First-principles data

| formula | symmetry | system | functional | remark | result |
|---|---|---|---|---|---|
| PbGe3Se4 | Cm | - | TPSS | - | calculated smallest direct gap 0.204 eV |
| Ti-Au compound TiAu | Pm-3m | keeping the TiZn lattice | DFT (r2SCAN) | doubtful | net moment 0.53 μB per atom |
| thortveitite-type In$_{2}$Si$_{2}$O$_{7}$ | - | biaxially strained by +2.25% in the (100) plane | DFT (PBE) | - | longest distance from In to its first shell of neighbours 2.286 Å; strain normal to the (100) plane -1.938 % |
| YGaN2 | R-3m | - | DFT (PBEsol) | - | hole mass (harmonic mean over directions) 0.674 m_e |
| rutile SnO$_{2}$ | - | biaxially strained by +0.75% in the (110) plane | GLLB-SC | - | hole mass (harmonic mean over directions) 1.830 m_e |
| Au2InGaO4 | C2/m | -1% uniaxial strain along [001] | DFT (r2SCAN) | - | volume 13.3 Å³ per atom |
| HfSi$_{7}$C$_{8}$ | P3m1 | - | DFT (PBE) | - | density 4.386 g/cm³; mean distance to the nearest neighbour 1.914 Å; lattice constant a 3.143 Å; lattice constant c 20.86 Å; mean distance from the Hf site to its 4 nearest neighbours 2.111 Å |
| Ga$_{5}$AlP$_{3}$Sb$_{3}$ | P3m1 | - | MACE-MPA-0 (machine-learned potential) | - | energy of formation -0.25 eV per atom |
| ordered Hf$_{0.4}$Zr$_{0.6}$S$_{2}$ | - | sheet, under an in-plane biaxial strain of +1.2% | DFT (r2SCAN) | without LO-TO splitting | top optical phonon 335 cm⁻¹ |
| wurtzite H$_{4}$NF | - | - | HSE06@PBE | - | calculated band gap 7.95 eV |
| thallium aluminum zirconium oxide (TlAlZr$_{2}$O$_{6}$) | Amm2 | - | DFT (PBEsol) | - | energy of formation -2.68 eV per atom |
| Sb3O7F | Cmmm | +2% biaxial strain in the (010) plane | DFT (PBEsol) | - | density of states within about 0.4 eV of the Fermi level 0.141 states/eV per atom |